Computed values

Calculations on the reaction Hf(NH2)Br3* → Hf(HBr)(NH)Br2* on Hf/N-terminated HfN(100) with r2SCAN+rVV10//rev-vdW-DF2 (remark: the same calculation in rev-vdW-DF2 missed its lab check) yield an activation barrier from the adsorbed reactant of 3.27 eV. Calculations on an O atom (bonded to 1 Ga and 3 Zn; 2.15 Å from the defect) at an O vacancy (charge +2; the missing O was bonded to 2 Ga and 1 Zn; nearest metals Ga at 1.4 Å, Zn at 2.2 Å, Ga at 2.5 Å, Zn at 2.7 Å and Zn at 2.8 Å) in amorphous multicomponent oxide with In, Ga and Zn cations in a mole ratio of 2:1:3 with r²SCAN (remark: such values missed their lab check; a learned potential made the glass; includes a lasting rearrangement of the glass) yield a quadrupole coupling C_Q of ¹⁷O of 3.02 MHz and a field-gradient asymmetry η of 0.71. Calculations on the band of the C-H stretch of CH bonded to two C and O (one mode per cell) at the reacting site after the step O-AlMe(OiPr)* + H2O → O-Al(OH)(OiPr)* + CH4 (earlier: AlMe2(OiPr) monomer binds at O-H and loses Me as CH4) on a-InGaZnO4 (6.9 OH/nm²) (simulation cell of 1.2 nm²) with r2SCAN+rVV10 (remark: not checked against measurements; one small patch, and a learned potential made the glass; the product may have lower forms) yield an infrared intensity (per cell, field normal to the surface) of 1.5 km/mol. Calculations on Sc-doped Pbcn HfO2 (6.25 cat.% Sc) with compensating O vacancies on 1.56% of O sites (coherent with the (111) plane of the polar phase at +3% biaxial strain, in its own most stable orientation, one SQS supercell (Hf30Sc2O63)) with r²SCAN (remark: not checked against measurements) yield a shortest edge of the pseudocubic cell of 5.015 Å, a middle edge of the pseudocubic cell of 5.221 Å and a longest edge of the pseudocubic cell of 5.561 Å. Calculations on an N vacancy (charge +1; 5.3 Å into the amorphous Si3N4 from the interface at the N face (000-1) of Al0.25Ga0.75N; nearest its centre are Si at 1.4 Å, Si at 1.8 Å and N at 2.2 Å) in a stack of Si3N4/Al0.25Ga0.75N stack with interfaces on the polar Al0.25Ga0.75N faces with PBEsol on HSE06 geometries (remark: atoms' shifts narrowly missed their lab check; one small model of the interface; includes a wider rearrangement of the stack) yield an initial-state Si 2p binding-energy shift caused by the defect (one atom 1.4 Å from the defect's centre) of 0.06 eV, an initial-state Si 2p binding-energy shift caused by the defect (one atom 1.8 Å from the defect's centre) of -0.48 eV, an initial-state N 1s binding-energy shift caused by the defect (one atom 2.2 Å from the defect's centre) of 0.23 eV, an initial-state N 1s binding-energy shift caused by the defect (one atom 2.7 Å from the defect's centre, the lower in value of 2 sorts there) of -0.27 eV, an initial-state N 1s binding-energy shift caused by the defect (one atom 2.7 Å from the defect's centre, the higher in value of 2 sorts there) of 0.24 eV and an initial-state Si 2p binding-energy shift caused by the defect (one atom 2.7 Å from the defect's centre) of -0.36 eV. Calculations on substitutional Cr on the Si site at a perfect screw dislocation in cubic silicon (Fd-3m) (Burgers vector 1/2⟨110⟩, line along ⟨110⟩, core structure: glide set, reconstructed with a double period, one defect per 15.4 Å of line) with r²SCAN (remark: this method missed its lab check) yield a binding energy to the dislocation (positive if they attract, Fermi level at mid-gap, charge -1 at the core and 0 in the bulk) of 1.02 eV, a binding energy to the dislocation (positive if they attract, charge 0) of 0.82 eV and a binding energy to the dislocation (positive if they attract, charge -1) of 1.41 eV. Calculations on the reaction Ni(EtCp)2* → Ni(cyclo[C(CHCH3)CHCHCHCH])(EtCp)* + H* on Ni(111) with harmonic transition-state theory on RPBE//rev-vdW-DF2 (remark: an adsorbate's ring lies on the surface, and has nearly left its metal) yield a log10 of the backward rate constant in s⁻¹ (300 °C, per site at unit coverages) of 6.3. With HSE06 on r2SCAN+rVV10 geometries, we obtain for antipolar Pbca-HfO2 with 3.12% of the host cations replaced by scandium and 3.12% by vanadium (relaxed lattice parameters and positions (zero stress), one Hf30ScVO64 SQS, no configurational averaging) (remark: not checked against measurements) a computed band gap (counting any defect levels) of 3.08 eV. Calculations on an O atom (bonded to 1 Ga and 2 Zn; 3.97 Å from the defect) at interstitial H (charge -1; as a hydroxyl; nearest metals Zn at 2.5 Å, In at 2.8 Å, In at 3.0 Å, In at 3.1 Å and Zn at 3.2 Å) in amorphous multicomponent oxide with In, Ga and Zn cations in a mole ratio of 2:1:2 with LAK on r2SCAN geometries (remark: such values missed their lab check; a learned potential made the glass; metals trap two of the electrons, and in HSE06 such forms are almost never as stable as charge +1) yield a quadrupole coupling C_Q of ¹⁷O of 3.92 MHz. With HISS, we obtain for a substitutional vanadium impurity at the Zr site in baddeleyite (zirconium dioxide) (spin-polarized, total moment 1 μB at charge state 0 and 2 μB at charge state -1) (remark: the carrier changes its orbital on the way; from an extrapolated curve; such barriers missed their lab check, and real ones can be far lower) a classical capture barrier from the configuration-coordinate curves (electron capture at charge 0) of 0.89 eV. With PBE0-D3(BJ)/SMD//B3LYP-D4, we obtain for the cleavage of the Si–N bond in the silicon nitride model cluster Si(NHSiH3)F2-NHSiH3 by aqueous OH⁻ in the presence of N(CH3)4⁺ (associative mechanism, 3 additional explicit waters, preformed etchant complex at 1 mol/L) (remark: this method missed its lab check; in ωB97M-V/SMD it lies below a neighboring minimum, so is no barrier from that side) a Gibbs energy of the third transition state relative to the separated reactants (Si-N breaks and H transfer, 25 °C) of -6.8 kJ/mol. Calculations on a Ni interstitial in 3C-silicon carbide (F-43m) (q = +1, 1 unpaired spin, defect density 1e20 cm⁻³, without phonon-carrier scattering) with PBEsol (partly with r2SCAN force constants) + T-matrix and Boltzmann transport (remark: the same calculation in r2SCAN missed its lab check on dopants that give free carriers; the defect's scattering is probably a little low; leaves out scattering by the defect's spin or reorientation; sensitive to a small gap between the defect's levels) yield a mean phonon-defect scattering rate from the force-constant change alone (2 THz) of 0.17 ns⁻¹, a mean phonon-defect scattering rate from the force-constant change alone (3 THz) of 1.1 ns⁻¹, a mean phonon-defect scattering rate from the force-constant change alone (4 THz) of 4.8 ns⁻¹, a mean phonon-defect scattering rate from the force-constant change alone (6 THz) of 100 ns⁻¹, a mean phonon-defect scattering rate from the force-constant change alone (8 THz) of 83 ns⁻¹ and a mean phonon-defect scattering rate from the force-constant change alone (12 THz) of 98 ns⁻¹. Calculations on antipolar orthorhombic (Pbca) ZrO2 with Ba on 6.25% of the cation sites and compensating vacancies on 3.12% of the O sites (clamped to the polar phase's (111) plane at +2% biaxial strain, in its own lowest orientation, one quasi-random Zr30Ba2O62 cell) with HSE06 on r2SCAN+rVV10 geometries (remark: not checked against measurements; the polar phase is strongly distorted) yield an energy relative to the polar Pca21 film of 2.2 meV per formula unit. With ωB97M-V//r2SCAN+rVV10, we obtain for the ligand transfer Cl* + HI → I* + HCl, which hands I to a top La atom (originally bonded to 8 Cl) on LaCl3(10-10) slab (cell area 1.96 nm²) (remark: r2SCAN+rVV10 missed its lab check on barriers; a lower path may exist; the saddle covers only part of the step; the saddle may be that of another motion) an activation barrier (from the adsorbed state) of 1.08 eV, a transition-state energy (relative to the separated reactants) of 0.59 eV, a reverse barrier (from the adsorbed products) of 0.84 eV and an overall barrier (largest rise from any state to a later one, desorption included) of 1.08 eV. Calculations on a Zn atom (neighbours O at 1.93, 2.00 and 2.05 Å; H at 1.66 Å; nearest metal Zn at 2.92 Å; 1.66 Å from the defect) at an O vacancy holding two H (charge 0; as two H on metals; the missing O was bonded to 4 Zn; nearest metals Zn at 1.8 Å, Zn at 2.1 Å, Zn at 2.4 Å, Zn at 2.8 Å and Ga at 3.4 Å) in amorphous multicomponent oxide with In, Ga and Zn cations in a mole ratio of 1:3:6 with LAK on r2SCAN geometries (remark: such values missed their lab check; a learned potential made the glass) yield a quadrupole coupling C_Q of ⁶⁷Zn of -13.6 MHz and a field-gradient asymmetry η of 0.42. Calculations on an extra Sr atom in amorphous phosphosilicate with eight Si per P (charge state q = +2, lowest-energy site per supercell, averaged over supercells) with r²SCAN (remark: this method missed its lab check; the glass is a bond-switching model) yield a distance from Sr to its nearest atom of 2.38 Å. Calculations on HCOOH adsorbed on Ir(111) precovered with 3.9 CO per nm² (1.03 nm² cell) with rev-vdW-DF2 yield a net Bader charge on the adsorbate of 0.03 e, a work function change on adsorption of -0.52 eV and a highest harmonic wavenumber of the adsorbate of 3028 cm-1. Calculations on the reaction Mo(C6H6)2(g) + 2 SiH3CH3(g) → MoSi2(s) + 2 C6H6(g) + C2H4(g) + 4 H2(g) with rev-vdW-DF2 (remark: this method missed its lab check, putting depositions too far uphill) yield an electronic reaction energy of -1.42 eV, a reaction free energy with each gas at 1 bar (200 °C) of -3.93 eV, a reaction free energy with each gas at 1 bar (300 °C) of -4.39 eV and a reaction free energy with each gas at 1 bar (400 °C) of -4.85 eV. With HSE06, we obtain for interstitial Hf in theta-Al2O3 (C2/m) (in the lowest form on its migration path) (remark: depends on the cell's size; a rival form or path lies close; not checked against measurements) a relaxation volume (charge +2, Fermi level at the valence band top) of 28.2 Å³ and a relaxation volume (charge +2, Fermi level at the conduction band bottom) of 42.8 Å³. With r2SCAN+rVV10//rev-vdW-DF2, we obtain for N2O* → NO* + N* on Rh(111) with 2.5 nm⁻² of preadsorbed N,N'-dimethylacetamidinate (1.57 nm² cell, Me-amd: N,N'-dimethylacetamidinate) (remark: not checked against measurements; the slab's lower magnetic state isn't used) a reaction energy (each species adsorbed separately) of -2.00 eV. Calculations on C on O's site next to S on O's site in α-quartz SiO2 (P3221) (charge +1, spin 1/2, about C1 symmetry, nucleus: O with 2 Si at 1.61 to 1.62 Å, 2.69 Å from the atom with the most spin) with PBEsol on HSE06 geometries yield an isotropic ¹⁷O hyperfine coupling a of -3.82 MHz, an axial ¹⁷O hyperfine coupling b (A∥ = a + 2b) of -5.32 MHz, a quadrupole coupling eQVzz/h of ¹⁷O of -4.71 MHz and a net spin on the atom (in its Voronoi cell) of 0.031 electrons. Calculations on a C atom (in C4H12NSi; bonded to 3 H and N; 2.3 Å above the adsorbate-free surface's top heavy atom) of reacted SiMe2(NMe2)2 (split into C4H12NSi (on Ga and O) and C2H6N (on Ga)) on bare β-Ga2O3(010) (coverage 0.73 per nm²) with HSE06 ΔSCF on r2SCAN+rVV10 geometries (remark: its lab check passed, but had no case like this; the surface is metastable, as it has a lower form; other products may be lower) yield a core-level C 1s binding energy (from the vacuum level of the adsorbate-free surface, calibrated to one measured line) of 291.36 eV. Calculations on an O atom (bonded to 2 Ge at 1.74 to 1.76 Å with an angle of 135°; 2.2 Å from the defect's centre; 0.2 Å into the amorphous GeO2 from the interface) at an O vacancy (charge 0; 0.9 Å into the Ge from the interface) in a stack of GeO2-covered Ge(001) with r2SCAN ΔSCF on HSE06 geometries (remark: atoms' shifts narrowly missed their lab check; one small model of the interface) yield a core-level O 1s binding-energy shift (relative to the mean line inside the amorphous GeO2 without the defect) of -0.73 eV. Calculations on a pair made of a substitutional Sn impurity at the Ga site and a H interstitial in zinc-blende gallium(III) arsenide (F-43m) (charge +1, spin 1/2, about C3v symmetry, nucleus: As with 1 H at 1.56 Å, 3 Ga at 2.48 Å and 1 Sn at 2.95 Å, 2.95 Å from the atom with the most spin) with HSE06 (remark: this charge is never the stable one; the isotropic part lacks core polarization; in a test radical the isotropic part was over 25% off the all-electron value) yield an isotropic ⁷⁵As hyperfine coupling a of 421 MHz and an axial ⁷⁵As hyperfine coupling b (A∥ = a + 2b) of -16.8 MHz. Calculations on zinc at the coincidence-lattice interface between Ru(0001) and the O-terminated (0001) face of α-quartz SiO2 (solute coverage 1 atom per 0.82 nm², 13:4 coincidence cell, 13.9° rotation, SiO2 strained -0.9% and -0.9%) with RPBE (remark: the same calculation in r2SCAN missed its lab check; an idealized interface, with no sites tried inside the SiO2; may depend strongly on the coverage; the fracture surfaces are metastable; the bare oxygen-rich face may have a lower form) yield a Rice-Wang change in the work of separation per solute atom (negative if embrittling) (solute on the Ru fracture surface) of -0.62 eV. Calculations on substitutional P_Si at the coincidence-site interface of C54-structure TiSi2(001) with TiN(111) terminated by Ti (interfacial area of 1.38 nm² per solute, 7:19 surface-cell matching, rotated 4.2°, strains of -3.1% and -3.6% applied to TiN, a the shortest and c the longest lattice axis) with r²SCAN (remark: this method missed its lab check; an idealized interface, with no sites tried inside the TiN; may not be fully relaxed; the host has moments that may be an artifact; the interface was relaxed in a higher electronic state; the conductor would break within itself first) yield a Rice-Wang change in the work of separation per solute atom (negative if embrittling) (solute on the TiSi2 fracture surface) of 0.05 eV and a change in the work of separation per area (solute on the TiSi2 fracture surface) of 0.01 J/m². Calculations on RuCl2(CO)3* → RuCl(CO)3* + Cl* on CsCl-type RuSi(110), Ru/Si termination, 3.1 N(CH3)2 per nm² precoverage (A = 0.97 nm²) with optB88-vdW//rev-vdW-DF2 (remark: the same calculation in rev-vdW-DF2 missed its lab check on clean surfaces' barriers; the surface itself rearranges; the barrier may be too high, as the path starts above the reactants' lowest state) yield an activation barrier from the adsorbed reactant of 1.13 eV. Calculations on a surface Si atom (bonded to 3 N, and to O of the adsorbate; 0.3 Å below the adsorbate-free surface's top heavy atom; Si-N 1.61 to 1.81 Å, Si-adsorbate O 1.78 Å) beside intact adsorbed CO2 on bare β-Si3N4(0001) (coverage 0.67 per nm²) with r2SCAN ΔSCF on r2SCAN+rVV10 geometries (remark: its lab check passed, but had no case like this; the surface is metastable, as it has a lower form) yield a core-level Si 2p3/2 binding energy (from the vacuum level of the adsorbate-free surface, calibrated to one measured line) of 107.32 eV, a core-level Si 2p3/2 binding-energy shift (relative to the substrate's own line) of 0.51 eV, an initial-state part of the Si 2p3/2 shift (relative to the substrate's own line) of 0.39 eV and a final-state (screening) part of the Si 2p3/2 shift (relative to the substrate's own line) of 0.12 eV. With rev-vdW-DF2, we obtain for an ordered monolayer of the sulfonic acid C6H6O3S (R-SO3H → RSO3* + H*, R = phenyl, H* on a surface anion) on pristine AlN(10-10) (molecular coverage 4.32 nm⁻², 2 per periodic cell) a mean number of bonds to the surface of 1.5 per molecule and a mean bond length from the molecule's O to the surface's Al of 1.85 Å. Calculations on Cu diffusion along the coincidence interface of Ru(0001) with Ti-terminated TiN(111) (matched at 16:13 surface cells, rotated by 13.9°, TiN strained by 0.3% and 0.3%) with RPBE (remark: the same calculation in r2SCAN missed its lab check; an idealized interface) yield an energy of the substitutional Cu above the most stable state of Cu there of 0.00 eV and an energy of the pair of substitutional Cu and a vacancy on Ru sites above the most stable state of Cu there of 1.45 eV. With PBE0-D3(BJ)/SMD//B3LYP-D4, we obtain for the aqueous cleavage of the Nb-O bond of NbO(OH)2-ONbO(OH)2 (a cluster model of Nb2O5) by H3PO4 (3 further explicit waters, etchant at 1 mol/L, a path on which the metal first binds the new group) (remark: this method missed its lab check; the change with temperature is unreliable; the metal has fewer neighbors than in many solids, so may react far more easily than its film; the metal may hold too few waters; ωB97M-V's barriers on metals are below measured ones; forms with a further bridge, which can be much lower, were left out) a log10 of the Eyring rate per bond in s⁻¹ (80 °C, 1 mol/L of etchant) of 8.2 and a log10 of the Eyring rate per bond in s⁻¹ (160 °C, 1 mol/L of etchant) of 8.9. With HSE06 ΔSCF on r2SCAN geometries, we obtain for an In atom (with a share of the trapped electrons; neighbours O at 2.06, 2.08, 2.20 and 2.24 Å; nearest metal In at 3.01 Å; 1.96 Å from the defect) at an O vacancy (charge 0; the missing O was bonded to 3 In and 1 Ga; nearest metals In at 1.7 Å, In at 2.0 Å, Ga at 2.4 Å, In at 2.7 Å and In at 3.6 Å) in amorphous In-Ga oxide (In:Ga = 3:1) (remark: not checked against measurements; a learned potential made the glass) a core-level In 3d binding-energy shift (relative to its element's mean in the defect-free film) of -0.39 eV.